First-principles data

compound; space group; case; method; defect formation enthalpy ΔHf [eV]
YAlSn2; P4/mmm; neutral Y-on-Sn antisite, 32-atom cell, from the pure elements; GGA-PBEsol; -0.12
WMoCuAl5; P4/mmm; neutral aluminum-on-tungsten antisite defect (AlW), 32-atom host supercell, chemical potentials taken from the elemental phases; GGA-PBEsol; 1.49